Calculated properties

At the BEEF-vdW on rev-vdW-DF2 geometries level, an ordered monolayer of the aminosilane C14H16F17NSi (O-H* + R-SiMe2(NMe2) → O-SiMe2R* + HNMe2, R = 1H,1H,2H,2H-perfluorodecyl) on fully OH-capped 4H-SiC(0001) surface, one OH per topmost Si (3.05 molecules/nm², 1 per cell) (remark: this kind of calculation missed its lab check; on the hexagonally stacked one of this polytype's two terraces; such changes were mostly too negative; the uncoated slab has two close forms, which differ in work function; the reference surface relaxed to a lower form) shows a change in work function on coating (the step in the vacuum level, with no band bending) of 1.00 eV.

At the DD-PBE0 on HSE06 geometries level, Ca on Hf's site next to Si on Hf's site in monoclinic HfO2 (space group P21/c) (charge -1, spin 1/2, about C1 symmetry, nucleus: Hf with 7 O at 2.02 to 2.33 Å, 3.54 Å from the atom with the most spin) (remark: this charge is never the stable one; the isotropic part lacks core polarization) shows an isotropic ¹⁷⁷Hf hyperfine coupling a of -9.52 MHz and an axial ¹⁷⁷Hf hyperfine coupling b (A∥ = a + 2b) of 0.70 MHz.